Computed values

[r²SCAN] Pt2Cu2P (Ccc2): formation energy from the elements = -0.27 eV atom⁻¹
[r²SCAN] palladium gallium telluride (Pd8Ga2Te) (Immm): formation energy from the elements = -0.41 eV atom⁻¹
[r2SCAN+rVV10] zinc tin antimonide (Zn3SnSb3) (R-3): formation energy from the elements = 0.04 eV atom⁻¹
[r²SCAN] potassium sodium osmium oxide (K2Na3OsO6) (C2/m): formation energy from the elements = -1.54 eV atom⁻¹
[r2SCAN+rVV10] C9H13Cl2N3O4PtS (P-1): formation energy from the elements = -0.25 eV atom⁻¹
[r²SCAN] EuTa6O16 (Amm2): formation energy from the elements = -3.16 eV atom⁻¹
[r2SCAN+rVV10] rubidium lanthanum hafnium sulfide (Rb3La3HfS8) (R-3m): formation energy from the elements = -2.10 eV atom⁻¹
[r2SCAN+rVV10] barium gold indium telluride (Ba2AuInTe5) (Cmc21): formation energy from the elements = -0.99 eV atom⁻¹